{"compound": "AlIn4PSb4", "space_group": "No. 160", "method": "HISS", "atomic volume [Å³/atom]": 31}
{"compound": "NbTiF6", "space_group": "No. 225", "method": "r2SCAN+SOC", "remark": "doubtful", "net magnetization [μB/atom]": 0.0}
{"compound": "C6H9N5Pd", "space_group": "No. 2", "system": "at 8 GPa", "method": "HSE06+D3(BJ)", "computed lowest direct bandgap [eV]": 4.156}
{"compound": "SrRaSTe", "space_group": "No. 160", "system": "on the lattice of BaSrSTe", "method": "MS1", "hole effective mass (harmonic mean over directions) [m_e]": 0.536}
{"compound": "ZnSnPb2Te4", "space_group": "No. 6", "method": "TASK", "computed lowest direct bandgap [eV]": 1.968}
{"compound": "AlIn3Sc2N6", "space_group": "No. 156", "method": "r2SCAN", "atomic volume [Å³/atom]": 12}
{"compound": "Ga5In3As8", "space_group": "No. 160", "system": "R3m order with 12% unlike pairs", "method": "HSE06", "remark": "doubtful: it includes the strain energy of another functional's geometry", "E_rel (reference: R3m ordering, 38% unlike pairs) [meV/atom]": -0.997}
{"compound": "GaSH", "space_group": "No. 38", "system": "on the lattice of GaSF", "method": "rev-vdW-DF2", "computed E_gap [eV]": 1.6}